{"formula": "baddeleyite-type HfO2", "case": "Cu_{i}, charge 0, spin 1/2, about C1 symmetry, nucleus: Hf with 7 O at 2.08 to 2.30 Å and 1 Cu at 2.57 Å, 2.57 Å from the atom with the most spin", "xc": "HSE", "remark": "hardly checked against measurements for such a metal; this charge is never the stable one; the orbital term is left out, and may be large; the isotropic part lacks core polarization", "A_iso(¹⁷⁷Hf) [MHz]": 25.3, "axial part (A∥ − A_iso)/2 of the ¹⁷⁷Hf hyperfine tensor [MHz]": 8.07}